Calculations on KScBr4 [No. 65] with DFT (PBE) yield a distance from Br to its farthest first-shell neighbor of 2.744 Å.
Calculations on GeSiO4 [P21/c] (+1% uniaxial strain along [001]) with rigid-ion Morse (force field) yield a strain-induced change in total energy of 0.963 meV/atom and a uniaxial stress (+ tensile, − compressive) of 3.542 GPa.
With PBE+D3, we obtain for Al3PAs2 [No. 156] a volume per atom of 22.3 A^3/atom.
With DFT (PBEsol), we obtain for Li4BaMgSi2 [No. 25] a volume per atom of 20.5 A^3/atom.
With MACE-MPA-0 (machine-learned potential), we obtain for HfMoN2 [No. 187] (uniaxial strain ε = -2% along [1-100]) a volume per atom of 10.9 A^3/atom.
With r2SCAN meta-GGA, we obtain for TiMn2NbO8 [No. 65] (remark: not the ground state) a mass per unit volume of 5.043 g/cc, a mean nearest-neighbour (NN) spacing of 1.931 Å, a cell length a of 6.451 Å, a b-axis length of 6.563 Å, a c lattice constant of 5.889 Å and a ⟨d⟩ from the Mn site to its 6 NNs of 1.942 Å.
Calculations on InGa3AlP5 [R3m] (+2.25% biaxial strain in the (0001) plane) with r2SCAN meta-GGA yield a static dielectric constant of 11.7.
Calculations on Al3Ga2P3As2 [No. 160] with DFT (PBEsol) yield a volume per atom of 21.3 A^3/atom.
With PET-MAD-S 1.6 (machine-learned potential), we obtain for CdMg2SeTe2 [No. 156] a ΔEf of -1.02 eV atom⁻¹.
Calculations on A-type Pr2O3 (uniaxial strain ε = -3% along [1-100]) with DFT (PBE) yield a mean strain normal to the load axis of 1.446 %.
With DFT (PBE), we obtain for Ba2SnTiO6 [No. 123] (-0.8% equibiaxial strain in (001)) a strain-induced change in total energy of 1.817 meV/atom and an average in-plane stress (σxx + σyy)/2 (tensile > 0) of -2.438 GPa.
Calculations on Al2Ta3C5 [C2/m] with DFT (PBE) yield a volume per atom of 10.7 A^3/atom.
Calculations on Cd5ZnSe6 [R3] with PET-MAD-S 1.6 (machine-learned potential) yield a ΔEf of -0.78 eV atom⁻¹.
Calculations on HfNb3Mo2C3 [P3m1] with DFT (PBE) yield a volume per atom of 13.9 A^3/atom.
Calculations on GaAlN2 [Cm] (Cm order with 50% unlike pairs) with DFT (PBE) yield a volume per atom of 11.2 A^3/atom.
Calculations on NbMo5 [No. 65] (-1% equibiaxial strain in (001)) with DFT (PBEsol) yield a cell length a of 3.118 Å, a b-axis length of 4.426 Å, a c lattice constant of 13.47 Å, a mass per unit volume of 10.23 g/cc, a mean nearest-neighbour (NN) spacing of 2.702 Å and a minimum first-shell coordination distance d_min of Mo of 2.699 Å.
With SCAN, we obtain for HfZrSi2O8 [Amm2] an electron effective mass of 0.41 m_e.
Calculations on La3NbO7 [No. 63] (uniaxial strain ε = +2.4% along [100]) with DFT (PBEsol) yield a theoretical band gap of 2.95 eV. In experiments on unstrained La3NbO7 (phase not stated), the band gap is 3.9 eV (powder).
Calculations on RuCoSi4 [No. 166] with DFT (PBEsol) yield a density of states within about 0.4 eV of the Fermi energy of 0.399 states/eV per atom.
Calculations on In2AlGaS6 [No. 1] with HSE06@PBE yield a theoretical band gap of 2.53 eV.
Calculations on a 2D form of GeBi2S4 with r2SCAN meta-GGA (remark: doubtful) yield an electron affinity of 6.10 eV.
Calculations on a sheet of PbSe (+2.4% biaxial strain in its plane) with PET-OMAD-S (machine-learned potential) yield a strain-induced change in total energy of 12.23 meV/atom and a mean normal membrane stress (tension positive) of 1.629 N/m.
Calculations on Ba3V3C2O12 [No. 189] with r2SCAN meta-GGA yield a maximum site-projected spin moment of 1.640 μB.
With DFT (PBE), we obtain for Sn2GeSi3N8 [No. 6] (under uniaxial strain of -3.6% in the [001] direction, other dimensions fixed) an electron effective mass of 0.34 m_e.